Task: estimate the rMGGAC result for rutile VO2 (P42/mnm, No. 136) (uniaxial strain ∥ [110]: +1.5%) (remark: doubtful: the run may have ended in a false, metastable or unconverged electronic or spin state).
Answer: near-Fermi-level density of states (DOS, window half-width ≈ 0.2 eV) 0.537 states/eV per atom

Q: What does GGA-PBEsol give for cubic AlFe2Cr (F-43m, No. 216) (remark: doubtful)?
A: The Debye temperature from elastic wave velocities is 514.7 K.

Task: estimate the r²SCAN result for tetragonal HfMnCu2S4 (I-42m, No. 121) ((010) biaxial strain, ε = +1%).
Answer: mean atomic volume 20.4 Å³/atom

Q: What does r2SCAN+rVV10 give for Zr3VSe8 (R-3m)?
A: The near-Fermi-level density of states (DOS, window half-width ≈ 0.4 eV) is 0.320 states/eV per atom, the spin polarization near the Fermi level is 65.97 % and the max. atomic spin moment ms is 1.469 μ_B.

Task: estimate the PBEsol+DMFT result for orthorhombic Ni3Se2 (Cmcm, No. 63).
Answer: maximum PM-phase persistent d-shell moment 0.203 μ_B, largest instantaneous d-shell magnetic moment 1.031 μ_B and quasi-particle mass in units of the bare band mass 1.703

Task: estimate the PBEsol+DMFT result for cubic Ni3W (Pm-3n, No. 223).
Answer: maximum PM-phase persistent d-shell moment 0.014 μ_B, largest instantaneous d-shell magnetic moment 1.040 μ_B and quasi-particle mass in units of the bare band mass 1.141

Q: What does GGA-PBEsol give for tetragonal AlFe4Si3 (P4/mmm, No. 123) ((100) biaxial strain, ε = -0.8%)?
A: The 589 nm reflectivity is 53.12 %, the n(589 nm) is 3.201, the imaginary part of the refractive index at 589 nm is 3.109, the n(193 nm) is 3.155 and the imaginary part of the refractive index at 193 nm is 1.896.

Task: estimate the PET-OMat-S (machine-learned potential) result for trigonal InFe5 (P-3m1, No. 164).
Answer: lowest ω_opt(Γ) (< 0 if imaginary) 132.0 cm-1

Task: estimate the GGA-PBEsol result for monoclinic Bi2CuAu2Co (C2/m, No. 12).
Answer: mean atomic volume 19.2 Å³/atom

Task: estimate the r²SCAN result for tetragonal SiGe (P4322, No. 95).
Answer: mean atomic volume 21.3 Å³/atom

Q: What does MACE-MPA-0 (machine-learned potential) give for hexagonal TlBa2PCl2 (P-6m2, No. 187)?
A: The mean atomic volume is 36.1 Å³/atom.

Q: What does GGA-PBEsol give for cubic NbAlBa2O6 (Fm-3m, No. 225) ((111) biaxial strain, ε = +2%)?
A: The mean atomic volume is 12.9 Å³/atom.

Q: What does SevenNet-l3i5 (machine-learned potential) give for Ni2AgCu3Al2 (R3m)?
A: The second-order elastic constant C11 is 221.3 GPa, the second-order elastic constant C12 is 112.4 GPa, the second-order elastic constant C13 is 94.59 GPa, the second-order elastic constant C33 is 211.9 GPa and the second-order elastic constant C44 is 22.79 GPa.

Task: estimate the r²SCAN result for WCu3 (Fm-3m).
Answer: mean atomic volume 12.6 Å³/atom

Task: estimate the GGA-PBEsol result for orthorhombic Al4NiPtAgIr (Pmmm, No. 47).
Answer: density 9.912 g/cm^3, mean NN distance 2.588 Å, unit-cell edge length a 2.879 Å, unit-cell parameter b 5.782 Å, cell length c 6.660 Å and avg. NN distance at the Ir site (8 neighbors) 2.556 Å

Q: What does LDA give for D1a Ni4W (+2.4% strain along [110], no Poisson relaxation)?
A: The near-Fermi-level density of states (DOS, window half-width ≈ 0.2 eV) is 0.935 states/eV per atom.

Q: What does rVV10 give for triclinic C18H16N4O2 (P-1, No. 2)?
A: The theoretical minimum direct band gap is 1.486 eV.

Q: What does LDA give for orthorhombic Ni5Ge (Cmmm, No. 65) (remark: doubtful: it includes the strain energy of another functional's geometry)?
A: The formation energy per atom is -0.21 eV per atom.

Task: estimate the HSE06 result for Cu2ZnTiS4 (Pmn21).
Answer: theoretical minimum direct band gap 2.030 eV and harmonic mean of the directional hole effective masses 0.810 mₑ

Task: estimate the SOGGA result for tetragonal ZrPb2O2Se2 (I4/mmm, No. 139) (uniaxial strain ∥ [110]: +3%).
Answer: theoretical minimum direct band gap 1.549 eV

Task: estimate the rev-vdW-DF2 result for hexagonal SnMgSeTe (P63mc, No. 186).
Answer: electron effective mass m* 0.33 mₑ

Q: What does r²SCAN give for monoclinic InGaY4N6 (C2/m, No. 12)?
A: The harmonic mean of the directional hole effective masses is 0.569 mₑ.

Q: What does r²SCAN give for cubic Co2NbMg (Fm-3m, No. 225)?
A: The Debye temperature from elastic wave velocities is 483.7 K.

Q: What does SevenNet-l3i5 (machine-learned potential) give for monoclinic Ag2As2SeS (Pc, No. 7) (remark: doubtful: it includes the strain energy of another functional's geometry)?
A: The formation energy per atom is 0.05 eV per atom.